crystal & symmetry & system & functional & remark & result \\
\hline
(11-20) ScCuIn surface & P63/mmc & 9.0 Å thick film & DFT-LDA & - & density of states within about 0.2 eV of the Fermi energy 0.914 states/eV per atom \\
Ca2BiSbO6 & R3 & Sn(Bi), on 1 of 4 sublattice sites & DD-PBE0 & - & calculated largest energy gap near the Fermi level 1.572 eV; calculated energy separation between the highest filled and lowest empty states 1.449 eV; total spin magnetic moment of the cell 1 μ_B; largest local magnetic moment (spin contribution) 0.203 μ_B \\
(010) BiAlTe3 surface & P21/m & 12.4 Å thick film & DFT (PBEsol) & - & specific surface energy 0.19 J/m^2 \\
Fe3PtNi2 & Pmma & (100) surface, 3.6 Å film & DFT (PBEsol) & - & density of states within about 0.2 eV of the Fermi energy 1.014 states/eV per atom; spin polarization near E_F -51.35 %; largest local magnetic moment (spin contribution) 2.964 μ_B \\
Ti2Pt3Zn & C2/m & - & HSE12 & - & net spin moment 0.11 μ_B/atom \\
Ra2AsI & R-3m & - & DFT (PBEsol) & - & isotropic shear modulus μ (Hill approximation) 12.82 GPa; VRH-averaged elastic modulus E 32.81 GPa; elastic modulus C11 44.46 GPa; elastic modulus C12 14.57 GPa; elastic modulus C13 17.94 GPa \\
Ti2ZnN MAX phase & - & - & r2SCAN meta-GGA & - & density of states within about 0.4 eV of the Fermi energy 0.496 states/eV per atom \\
(010) SnSi8C surface & Cm & 7.4 Å thick film & r2SCAN meta-GGA & - & workfunction 4.96 eV \\
Sn3Si5C6Ge2 & P1 & P(C) (site 4 of 6), on 1 of 12 sublattice sites & r2SCAN meta-GGA & doubtful: the cells may differ in a second way, such as a distortion that only some of them made, so their differences needn't come from the stated change & density of states within about 0.4 eV of the Fermi energy 0.169 states/eV per atom \\
TiIrRhIn & I-4m2 & - & r2SCAN meta-GGA & - & density of states within about 0.4 eV of the Fermi energy 0.314 states/eV per atom \\
Mg3Se2Te & Cc & - & PET-OMat-S (machine-learned potential) & - & atomic volume 29.3 Å^3/atom \\
(11-20) MgHg2Zn2Te5 surface & R3m & 8.9 Å thick film & MS0 & doubtful: it includes the strain energy of another functional's geometry & specific surface energy 0.22 J/m^2 \\
(010) RhPd5 surface & Cmmm & 5.8 Å thick film & rMS-RPBEl & doubtful: it includes the strain energy of another functional's geometry & specific surface energy 1.61 J/m^2 \\
SiSn & Fmmm & - & BEEF-vdW & - & density of states within about 0.4 eV of the Fermi energy 0.124 states/eV per atom \\
Be2Cl3I & Cm & neutral I-on-Cl antisite (site 2 of 3), 36-atom cell, from the pure elements & r2SCAN meta-GGA & doubtful: it includes the strain energy of another functional's geometry & E_f 1.34 eV \\
Y2Pt4NiAl3 & P-4m2 & neutral Va(Al) (8-fold site), 30-atom supercell & vdW-DF2 & - & density of states within about 0.4 eV of the Fermi energy 0.555 states/eV per atom \\
rock-salt HfN & Fm-3m & Cl substituting for N, 1 in 27 & r2SCAN meta-GGA & - & lattice parameter along the a axis 4.553 Å; avg. dopant–NN distance (6 neighbors) 2.517 Å; volume change per atom 1.899 % \\
Mg4Ta3MnN8 & R-3m & neutral Mn-on-Ta antisite, 32-atom cell, from the pure elements & BEEF-vdW & doubtful: it includes the strain energy of another functional's geometry & E_f 1.88 eV \\
(100) Hg2ZnS3 surface & Cmc21 & 18.1 Å thick film & r2SCAN meta-GGA & - & specific surface energy 0.24 J/m^2 \\
ZrS3 & P21/m & Fe substituting for S (site 1 of 3), 4.17% Fe & DFT-LDA & - & total spin magnetic moment of the cell 2 μ_B; largest local magnetic moment (spin contribution) 2.212 μ_B \\
(010) KMnF4 surface & P21/c & 11.5 Å thick film & BEEF-vdW & - & electron affinity 4.36 eV \\
Mg2Si & P4/nmm & neutral Mg(Si), 24-atom supercell & vdW-DF & doubtful & density of states within about 0.4 eV of the Fermi energy 0.316 states/eV per atom \\
ZrRuCo4 & F-43m & - & PBEsol+DMFT & - & long-time d-shell moment in the paramagnet (maximum over sites) 0.617 μ_B; largest instantaneous d-shell magnetic moment 1.576 μ_B; quasiparticle mass enhancement 1.808 \\
(010) In2AlNP2 surface & Imm2 & 7.9 Å thick film & HISS & - & ionization potential 5.08 eV \\